First-principles data

Crystal & Space group & Case & Functional & DOS within ~0.4 eV of E$_{F}$ [states/eV per atom] \\
\hline
Sn3Si4C3 & Cm & - & N12 & 0.198 \\
ordered La$_{3}$In$_{0.75}$Al$_{0.25}$ & P4/mmm, no. 123 & strontium-on-lanthanum substitution ($\mathrm{Sr_{La}}$) (site 3 of 5), substituted fraction x = 1/24 & r2SCAN & 1.142 \\